DFT results

At the DD-PBE0 on HSE06 geometries level, Pt on Si's site next to Te on Si's site in diamond cubic Si (Fd-3m) (charge +1, spin 1/2, about Cs symmetry, nucleus: Te with 3 Si at 2.57 Å and 1 Pt at 2.59 Å, part of the defect, 2.59 Å from the atom with the most spin) (remark: rough, as it's sensitive to the k-mesh; the isotropic part lacks core polarization) shows an isotropic ¹²⁵Te hyperfine coupling a of 77.6 MHz and an anisotropic ¹²⁵Te hyperfine constant b (A∥ = a + 2b) of 4.97 MHz.